At the DFT-PBEsol level, KBi3 [Pm-3m] shows an ω_ln including spin–orbit interaction of 4.4 meV, a defect-free London length λ_L with spin-orbit effects included of 71 nm, a superconducting coherence length in the clean limit, including spin-orbit coupling of 20 nm, a superconducting gap anisotropy on the Fermi surface including spin-orbit coupling of 15 % and a product λ⟨ω²⟩ of EPC constant and mean square phonon frequency (SOC included) of 62 meV².
At the DFT-PBEsol level, cubic ThTl3 [Pm-3m] shows an ω_ln including spin–orbit interaction of 7.8 meV, a defect-free London length λ_L with spin-orbit effects included of 44 nm, a superconducting coherence length in the clean limit, including spin-orbit coupling of 553 nm, a superconducting gap anisotropy on the Fermi surface including spin-orbit coupling of 23 % and a product λ⟨ω²⟩ of EPC constant and mean square phonon frequency (SOC included) of 44 meV².